Simulation summary

At the r2SCAN+U level, Ca2FeO4 (Pbam) shows a log moment slope with log volume of 0.09 and a hydrostatic bulk modulus of 132 GPa.
At the r2SCAN meta-GGA level, IrRhSr2O6 (C2/m, No. 12) shows a log moment slope with log volume of 0.08 and a hydrostatic bulk modulus of 164 GPa.
According to r2SCAN+rVV10, Ba4AsS2 (Cmcm) has a log moment slope with log volume of 0.34 and a hydrostatic bulk modulus of 34.0 GPa.
According to r2SCAN meta-GGA, Sc2ZnGa2 (C2/m) has a log moment slope with log volume of 0.30 and a hydrostatic bulk modulus of 88.4 GPa.
At the r2SCAN meta-GGA level, Gd3NbO7 (Pc) shows a log moment slope with log volume of 0.01 and a hydrostatic bulk modulus of 113 GPa.
According to r2SCAN meta-GGA, MnVZr (Imma, No. 74) has a log moment slope with log volume of 1.74 and a hydrostatic bulk modulus of 103 GPa.
According to r2SCAN meta-GGA, Zr2Sc5 (C2/c, No. 15) has a log moment slope with log volume of 2.20 and a hydrostatic bulk modulus of 65.5 GPa.
According to r2SCAN meta-GGA, V3Ni4Ga2 (P-3m1) has a log moment slope with log volume of 1.74 and a hydrostatic bulk modulus of 196 GPa.
According to r2SCAN meta-GGA, Zr4CoP (P4/mcc) has a log moment slope with log volume of 6.70 and a hydrostatic bulk modulus of 128 GPa.
According to r2SCAN meta-GGA, Sc5HfAl2 (Pbam) has a log moment slope with log volume of 1.76 and a hydrostatic bulk modulus of 69.5 GPa.
According to r2SCAN meta-GGA, ScY2Ca (P4/mmm, No. 123) has a log moment slope with log volume of -0.25 and a hydrostatic bulk modulus of 34.0 GPa.
According to r2SCAN meta-GGA, Al5Fe6W (Cmmm, No. 65) has a log moment slope with log volume of 6.01 and a hydrostatic bulk modulus of 120 GPa.
According to r2SCAN meta-GGA, MgVB4 (P6/mmm) has a log moment slope with log volume of 2.60 and a hydrostatic bulk modulus of 188 GPa.
At the r2SCAN meta-GGA level, Bi4NbTi4 (I4/m, No. 87) shows a log moment slope with log volume of 3.49 and a hydrostatic bulk modulus of 60.5 GPa.
According to r2SCAN meta-GGA, CuPt2Mn (P4/mmm, No. 123) has a log moment slope with log volume of 0.52 and a hydrostatic bulk modulus of 192 GPa.
According to r2SCAN meta-GGA, V2FeRh3 (Cmmm) has a log moment slope with log volume of 1.83 and a hydrostatic bulk modulus of 218 GPa.